Calculations on a C–Ca defect pair (C_N–Ca_Al) in aluminum nitride (AlN) (charge +1, spin 1/2, about Cs symmetry, nucleus: C with 3 Al at 1.97 to 1.98 Å and 1 Ca at 2.31 Å, part of the defect, 3.75 Å from the atom with the most spin) with PBEsol on HSE06 geometries (remark: this charge is never the stable one) yield a ¹³C isotropic hyperfine parameter a_iso of -1.79 MHz, a dipolar ¹³C hyperfine coupling constant T (A∥ = a_iso + 2T) of -5.26 MHz and a local spin population from Voronoi analysis of -0.001 electrons.